Calculated properties

Within CHGNet 0.3.0 (machine-learned potential), Ca3W2O7 [No. 139] (remark: without LO-TO splitting) is found to have a highest phonon wavenumber at q = 0 (without LO–TO splitting) of 595 cm-1.
Within MACE-MPA-0 (machine-learned potential), NbAu [P4/mmm] (remark: without LO-TO splitting) is found to have a highest phonon wavenumber at q = 0 (without LO–TO splitting) of 168 cm-1.
Within SevenNet-0 (machine-learned potential), Y4IrO3 [No. 65] (remark: without LO-TO splitting) is found to have a highest phonon wavenumber at q = 0 (without LO–TO splitting) of 343 cm-1.
Within PET-OMat-S (machine-learned potential), UCoP2 [No. 139] (remark: without LO-TO splitting) is found to have a highest phonon wavenumber at q = 0 (without LO–TO splitting) of 353 cm-1.